With PBEsol on HSE06 geometries, we obtain for the Ca_Al–Sc_Al complex in w-AlN (charge +1, spin 1, about Cs symmetry, nucleus: Al with 4 N at 1.85 to 1.91 Å, 1.91 Å from the atom with the most spin, mean of 2 alike) (remark: the isotropic part lacks core polarization) an a_iso(²⁷Al) of -9.75 MHz and a ²⁷Al dipolar hyperfine coupling b (A_∥ = a_iso + 2b) of 0.19 MHz.